| crystal | case | functional | remark | energy of the H interstitial relative to the lowest-energy H configuration there [eV] |
|---|---|---|---|---|
| H diffusion along the coherent interface of Ir(111) with Ru(0001) | matched at 1:1 surface cells, rotated by 0°, Ru strained by 0.5% and 0.5% | PBEsol | the same calculation in r2SCAN missed its lab check; an idealized interface; the defect probably lies lower away from the interface | 0.00 |